DFT results

PBEsol predicts that a vacancy on O's site in wurtzite ZnO (P63mc) (charge +2) (remark: a lower structure may have been missed; this charge state may not be the stable one) has a zinc–vacancy separation for the 3 closest zinc atoms of 2.40 angstrom and a d(vac–Zn) for the 4th nearest Zn atom of 2.47 angstrom.

HSE06 predicts that a vacancy on O's site in ZnInGaO4 (R3m) (ordered model, (1 Ga + 3 Zn)-coordinated O site, neutral) (remark: its small supercell probably lowers the symmetry; a lower structure may have been missed; this charge state may not be the stable one) has a zinc–vacancy separation for the 2 closest zinc atoms of 1.76 angstrom, a separation between the vacant lattice site and its 3rd nearest zinc atom of 1.78 angstrom and a separation between the vacancy site and its nearest Ga neighbour of 2.22 angstrom.